Computed values

monoclinic Cr2F5 (C2/c) by r2SCAN+U and HSE06 → ν of the strongest IR band 571 cm⁻¹, intensity of the strongest infrared line 866 km/mol, summed IR intensity ΣI_IR 2388 km/mol, maximum polar-mode LO frequency ω_LO 729 cm⁻¹
orthorhombic RbBe2PH2 (Cmcm), at 600 K by DFT-r2SCAN → phononic part of the thermal conductivity for heat flow along the crystallographic a axis 0.97 W m⁻¹ K⁻¹, κ_lat (b axis) 0.93 W m⁻¹ K⁻¹, c-axis lattice thermal conductivity 5.9 W m⁻¹ K⁻¹
trigonal Nd2O2S (P-3m1), p-type carriers by r2SCAN+SOC → (PF/τ)_max (300 K, abs(S) ≥ 100 μV/K) 9.8 ×10¹⁰ W/(m K² s)
hexagonal Al5C3N (P63/mmc) by DFT-r2SCAN → electron-phonon contribution to the band gap temperature coefficient at room temperature (fixed lattice) -0.40 meV/K, explicit (electron-phonon) part of the zero-point shift of E_g -275 meV, phonon-induced band gap shift at room temperature (fixed lattice, including zero-point motion) -335 meV